DFT results

Compound	Case	Theory	Remark	Result
InGaZnO4 quenched into the amorphous state at 3 K ps⁻¹	Ga atom (bonded to 5 O; 2.31 Å from the defect) at an O vacancy holding two H (charge 0; as two H on metals; the missing O was bonded to 3 In and 1 Zn; nearest metals Zn at 1.9 Å, In at 2.2 Å, In at 2.2 Å, In at 2.3 Å and Ga at 3.1 Å)	LAK on r²SCAN geometries	such values missed their lab check; a learned potential made the glass	⁷¹Ga C_Q 18.5 MHz
a-GaZnO (Ga:Zn = 1:1)	Ga atom (with a share of the trapped electrons; neighbours O at 1.83, 1.90 and 1.95 Å; nearest metal Ga at 2.38 Å; 2.29 Å from the defect) at an O vacancy holding one H (charge -1; as H on metal; the missing O was bonded to 3 Ga; nearest metals Ga at 1.8 Å, Ga at 1.9 Å, Ga at 2.3 Å, Zn at 3.1 Å and Zn at 3.2 Å)	HSE06 on r²SCAN geometries	such values missed their lab check; a learned potential made the glass; metals trap two of the electrons, and in HSE06 such forms are almost never as stable as charge +1	⁷¹Ga C_Q 29.9 MHz; electric-field-gradient (EFG) asymmetry η 0.45
amorphous oxide with a metal composition of In:Ga:Zn = 1:3:2	Ga atom (bonded to 4 O; 3.27 Å from the defect) at interstitial H (charge -1; as H on metal; nearest metals Ga at 1.5 Å, Zn at 2.6 Å, Ga at 3.0 Å, Ga at 3.0 Å and Ga at 3.1 Å)	LAK on r²SCAN geometries	such values missed their lab check; a learned potential made the glass; usually not the lowest form at this charge	⁷¹Ga C_Q -14.7 MHz
amorphous Ga2O3	Ga atom (bonded to 4 O and 1 H; to 5 O without the defect; 1.92 Å from the defect) at an O vacancy holding two H (charge +2; as one H on metal and a hydroxyl; the missing O was bonded to 3 Ga; nearest metals Ga at 1.8 Å, Ga at 1.9 Å, Ga at 2.2 Å, Ga at 2.8 Å and Ga at 2.9 Å)	HSE06 on r²SCAN geometries	such values missed their lab check; a learned potential made the glass	⁷¹Ga C_Q 8.7 MHz
a-GaZnO (Ga:Zn = 5:1)	Ga atom (bonded to 4 O; 3.76 Å from the defect) at interstitial H (charge -1; as H on metal; nearest metals Ga at 1.7 Å, Ga at 2.0 Å, Ga at 2.5 Å, Zn at 2.9 Å and Ga at 3.1 Å)	HSE06 on r²SCAN geometries	such values missed their lab check; a learned potential made the glass; usually not the lowest form at this charge	⁷¹Ga C_Q -15.1 MHz
a-InGaO (In:Ga = 1:2)	Ga atom (bonded to 4 O; 3.18 Å from the defect) at interstitial H (charge -1; as a hydroxyl; nearest metals In at 2.6 Å, In at 2.7 Å, Ga at 2.9 Å, Ga at 3.0 Å and Ga at 3.2 Å)	r2SCAN	such values missed their lab check; a learned potential made the glass; metals trap two of the electrons, and in HSE06 such forms are almost never as stable as charge +1; includes a lasting rearrangement of the glass	⁷¹Ga C_Q 14.7 MHz; electric-field-gradient (EFG) asymmetry η 0.76
amorphous oxide with a metal composition of In:Ga:Zn = 2:1:1	Ga atom (bonded to 5 O; 3.81 Å from the defect) at interstitial H (charge +1; as a hydroxyl; nearest metals In at 2.6 Å, In at 2.7 Å, In at 2.7 Å, Zn at 2.8 Å and Ga at 3.2 Å)	r2SCAN	such values missed their lab check; a learned potential made the glass	⁷¹Ga C_Q 6.8 MHz; electric-field-gradient (EFG) asymmetry η 0.53
a-GaZnO (Ga:Zn = 2:1)	Ga atom (bonded to 4 O; 3.40 Å from the defect) (the higher in coupling of 2 such) at an O vacancy holding two H (charge 0; as two H on metals; the missing O was bonded to 3 Ga; nearest metals Ga at 1.9 Å, Ga at 2.0 Å, Ga at 2.4 Å, Ga at 3.3 Å and Ga at 3.4 Å)	LAK on r²SCAN geometries	such values missed their lab check; a learned potential made the glass	⁷¹Ga C_Q 11.1 MHz